First-principles data

With r2SCANh, we obtain for As substituting for N in Mg2NF (I41/amd) (1 in 10) a theoretical widest gap near the Fermi level of 3.139 eV and a theoretical gap between filled and empty levels of 3.139 eV. Calculations on a lead-for-indium substitution (PbIn) (next to 6 Au and 4 Cu) in Au₃CuIn₂ (P4mm) (1 of 8 replaced) with PBEsol yield a substitution energy of 0.74 eV. With PBEsol, we obtain for a scandium-for-yttrium substitution (ScY) in CuGa₄Pt₃Y₂ (C222) (1 of 6 replaced) a lattice constant a of 5.718 Å, a lattice constant b of 5.723 Å, a lattice constant c of 10.76 Å, a mean distance from the doped site to its 16 nearest neighbours of 3.224 Å and a change in volume per atom of -1.046 %. With rVV10, we obtain for Cu2SnCl6 (R3) (remark: without LO-TO splitting) a top optical phonon of 271 cm-1. Calculations on the (110) face of AlCuHfIr (F4̄3m) (thickness t = 6.6 Å) with PBEsol yield a surface energy of 1.86 J/m2. With HSE12, we obtain for the (101̄0) face of AsHf₂ (P6̄2m) (thickness t = 12.5 Å) (remark: doubtful: it includes the strain energy of another functional's geometry) a surface energy of 1.47 J/m2. With PBEsol, we obtain for Ru2Rh2Co (Immm) a lattice constant a of 2.639 Å, a lattice constant b of 3.695 Å, a lattice constant c of 13.14 Å, a density of 12.10 g/cm³, a mean distance to the nearest neighbour of 2.532 Å and a mean distance from Rh to its 12 nearest neighbours of 2.656 Å. With rVV10, we obtain for a hafnium-for-vanadium substitution (Hf_V) in AlNb₆V (Pm3̄) (1 of 4 replaced) (remark: doubtful: it includes the strain energy of another functional's geometry) a substitution energy of 0.16 eV. Calculations on a thin film exposing the (112̄0) face of BaF₆Mo (≈11-Å-thick layer with the outermost F substituted by H, indices in the ordered crystal's lattice basis) with HSE06 yield a largest spin moment on one atom of 1.781 μB. Calculations on the (110) face of GaZn₄Zr₅ (P4/mmm) (thickness t = 4.4 Å) with PBEsol yield a surface energy of 1.75 J/m2. With LDA, we obtain for In substituting for Zn in HfCu4Zn4 (I4/mmm) (1 in 12) (remark: doubtful: it includes the strain energy of another functional's geometry) a substitution energy of 0.55 eV. With HSE06, we obtain for C₆Ta₃TiV₂ (P3m1) a density of states within about 0.4 eV of the Fermi level of 0.313 states/eV per atom.